Calculated properties

## tetragonal Ni3Cd in I4/mmm, non-spin-polarized
GGA-PBEsol results
density of states N(E) averaged over approximately EF ± 0.4 eV: 1.573 states/eV per atom
relative energy E_rel (FM-initialized state taken as zero): 10.70 meV per Ni atom

## tetragonal CS2 (carbon disulfide) in P4_2/mnm, (001)-plane biaxial strain: +0.75%
LDA results
remark: doubtful
reciprocal of the direction-averaged inverse hole effective mass: 0.998 m_e

## trigonal PtAuPb2 in P-3m1
PET-OMat-S (machine-learned potential) results
remark: without LO-TO splitting
highest optical phonon frequency at Γ: 151 1/cm

## orthorhombic ZrCoNiZn in F222, (110)-plane biaxial strain: +3%
HSE06 results
calculated energy band gap: 0.00 eV